DFT results

With MVS, we obtain for C₁₀H₆Br₂AgI₄N₂ in P-1, no. 2 (P = 2 GPa) a computed energy gap of 0.0 eV.
With PBEsol, we obtain for Cu2CdSnSeTe3 in Aem2 a computed energy gap of 0.0 eV.
With r²SCAN+D3(BJ), we obtain for Sn₃Pt₂Se₁₀ in P-3m1, no. 164 ((0001) in-plane biaxial strain of +1%) a computed energy gap of 0.0 eV.
Calculations on VNi₃Se₄ in P-42m, no. 111 ((001) in-plane biaxial strain of +1%) with r2SCAN yield a computed energy gap of 0.0 eV.
Calculations on B₂PAs in P3m1, no. 156 ((0001) in-plane biaxial strain of +2.4%) with PBEsol yield a computed energy gap of 0.8 eV.
Calculations on TiGeSe in P4/nmm, no. 129 ([100] axis strained uniaxially by +1%) with HSE06 yield a computed energy gap of 0.0 eV.
Calculations on Sc4CdCu2Zn in R-3m (+0.75% biaxial strain in the (0001) plane) with HSE06 yield a computed energy gap of 0.0 eV.
With LDA, we obtain for NaIn₃As₂Se₂ in P-4m2, no. 115 a computed energy gap of 0.2 eV.